Hf3Zn2CdGa6 (C2/m, No. 12) by PET-OMat-S (machine-learned potential) => Voigt–Reuss–Hill shear modulus 48.15 GPa, Hill-averaged Young's modulus 123.5 GPa, maximum phonon frequency at Γ (simulation cell) 201.8 cm^-1, mixing energy relative to HfZnGa2 and HfCdGa2 in the P4/mmm structure 8.073 meV/atom, Poisson's ratio (Voigt–Reuss–Hill average) 0.282, aggregate compressional wave velocity VP 4.075 km s⁻¹
Na2Li2BaP2 (R-3m, No. 166) by PBEsol => Voigt–Reuss–Hill shear modulus 26.96 GPa, Hill-averaged Young's modulus 64.69 GPa, elastic stiffness constant C11 79.25 GPa, elastic stiffness constant C12 17.97 GPa, elastic stiffness constant C13 17.49 GPa
Ga2CO (I-42d, No. 122) by SevenNet-0 (machine-learned potential) => Voigt–Reuss–Hill shear modulus 42.26 GPa, Hill-averaged Young's modulus 114.7 GPa, elastic stiffness constant C11 159.6 GPa, elastic stiffness constant C12 127.3 GPa, elastic stiffness constant C13 113.4 GPa, elastic stiffness constant C33 178.2 GPa
LaScPd2Ga2 (P-3m1, No. 164) by MACE-MPA-0 (machine-learned potential) => Voigt–Reuss–Hill shear modulus 24.37 GPa, Hill-averaged Young's modulus 65.99 GPa, elastic stiffness constant C11 143.6 GPa, elastic stiffness constant C12 81.94 GPa, elastic stiffness constant C13 45.33 GPa, elastic stiffness constant C33 86.69 GPa